Simulation summary

[PBEsol+D3] CsKTl2Se4 (space group I422), I422 order with 33% unlike pairs (remark: doubtful: it includes the strain energy of another functional's geometry): energy of formation = -0.8 eV per atom
[MACE-MPA-0 (machine-learned potential)] Sn₃Te₄ (tin telluride) (space group C2/m) (remark: doubtful): lowest optical phonon at the zone centre (negative if imaginary) = 29.66 cm⁻¹
[LDA] BiVSe₄ (bismuth vanadium selenide) (space group C2/m), on the lattice of BiTaSe4: net moment = 0.1 μB per atom
[PET-MAD-S 1.6 (machine-learned potential)] YNaPb₂S₄ (yttrium sodium lead sulfide) (space group P2/m): lowest optical phonon at the zone centre (negative if imaginary) = 14.55 cm⁻¹